Computed values

| Formula | System | Theory | Remark | pre-kick mean Hf-O bond length to the surface [Å] | Hf–Cl distance (bond to the surface, before recoil) [Å] | Average intra-group Hf-Cl bond length before the kick [Å] | Total QTAIM charge of the group prior to recoil [e] | Atoms-in-molecules (AIM) charge on the kicked Hf before the impulse [e] | Average Bader charge on the bonded Cl neighbours prior to recoil [e] |
|---|---|---|---|---|---|---|---|---|---|
| amorphous HfO2 with 6.7 OH per nm², then modified (added HCl: 5.0 per nm²) | recoil ejection of HfCl2 from the surface, kick along the outward normal to the group HfCl2 as a whole, which has 4 Hf-O and 1 Hf-Cl bonds to the surface and whose Hf lies 1.85 Å below the highest atom, 1.19 nm² cell at 0 K | r²SCAN | a learned potential made the glass | 2.13 | 2.67 | 2.52 | 1.19 | 2.56 | -0.71 |